First-principles data

Crystal & Symmetry & System & Method & Remark & Work function Φ [eV] \\
\hline
NbW6Mo5 & Immm & (001) surface, 20.1 Å film & r2SCAN+SOC & - & 4.70 \\
YScAs & P4/nmm & (100) surface, 6.1 Å film & DFT (r2SCAN) & - & 3.44 \\
TiCo3 & I4/mmm & (100) surface, 3.6 Å film & DFT (PBEsol) & - & 3.83 \\
NbGeTe4 & - & sheet & hybrid DFT (HSE06) & - & 4.56 \\
Fe7Ir & I4/mmm & (100) surface, 6.0 Å film & r2SCAN+rVV10 & - & 4.96 \\
In2Te(0 0 1) surface & C2/m & 12.4 Å film & DFT (r2SCAN) & doubtful & 4.32 \\
Ag5Te2Se(0 1 0) surface & C2/c & 13.4 Å film & DFT (r2SCAN) & - & 5.33 \\
TaPtS2Se2 & - & free-standing 2D crystal & SOGGA & doubtful & 4.66 \\
V4Pd(1 0 0) surface & Fmmm & 7.7 Å film & WC & - & 3.55 \\
BaIn3Bi(1 0 0) surface & I4mm & 7.3 Å film & DFT (LDA) & doubtful: the cells may differ in a second way, such as a distortion that only some of them made, so their differences needn't come from the stated change & 3.78 \\
AuCu2In4(1 0 0) surface & C2/m & 7.1 Å film & DFT (PBEsol) & doubtful: the k-mesh, or the interpolation on it, may be too coarse & 4.08 \\
CaSc4Ga5(1 0 1) surface & P4/mmm & 9.9 Å film & HSE03 & - & 3.46 \\
Ti3TaMn2 & - & slab cut parallel to the (101) plane, about 11 Å thick (on the ordered crystal's own axes), with Cr for the outermost Mn & DFT (PBEsol) & - & 3.78 \\
ordered In0.25Ga0.75As0.25Sb0.75(0 1 0) surface & Cm & 8.3 Å film & DFT (r2SCAN) & - & 4.47 \\
Au4GaSnSb2(1 0 0) surface & I4/mmm & 8.4 Å film & DFT (PBEsol) & - & 4.48 \\
Cu5In(10-10) surface & P-62m & 7.9 Å film & DFT (PBEsol) & - & 4.60 \\
YAlC(1 1 0) surface & Cmcm & 13.0 Å film & HISS & - & 3.19 \\
In2GaP2As(10-10) surface & P-3m1 & 9.9 Å film & DFT (PBEsol) & - & 4.18 \\
Ti2WRu & P4/mmm & (110) surface, 4.3 Å film & MS0 & - & 4.12 \\
ordered Sc2In0.5Al0.5(11-20) surface & P-6m2 & 9.8 Å film & SOGGA & - & 3.73 \\
TaAl & I41/amd & (100) surface, 9.8 Å film & optB88-vdW & - & 4.64 \\
Pd6Au2Ag & C2/m & (001) surface, 7.9 Å film & DFT (r2SCAN) & - & 4.71 \\
VMnAl2(1 1 0) surface & F-43m & 16.6 Å film & r2SCAN+rVV10 & doubtful & 4.55 \\
Ti3InS6 & R-3 & (11-20) surface, 11.6 Å film & rev-vdW-DF2 & - & 5.26 \\
Sc2FeIn(1 1 0) surface & P4/mmm & 9.0 Å film & TASK & doubtful & 3.69 \\
CoAg2Cu3(11-20) surface & P-3m1 & 8.0 Å film & hybrid DFT (HSE06) & doubtful: the cells may be in different spin or electronic states, so their differences needn't come from the stated change & 4.12 \\
WRu6Al5(0 1 0) surface & Cmmm & 6.3 Å film & DFT (r2SCAN) & - & 4.69 \\
TaWO4 & Cm & free-standing 2D crystal, 1 layer & r2SCAN+D3(BJ) & - & 7.31 \\
SnGeTe3(0 1 0) surface & Ima2 & 18.9 Å film & HSE12 & doubtful & 4.48 \\
Ti4Mo3(10-11) surface & R-3m & 11.3 Å film & DFT (PBEsol) & - & 3.30 \\
Mg4RhNi & P4/mmm & (110) surface, 11.0 Å film & HSEsol & - & 4.01 \\
BaLaTe2(10-10) surface & R-3m & 5.4 Å film & hybrid DFT (HSE06) & - & 2.96 \\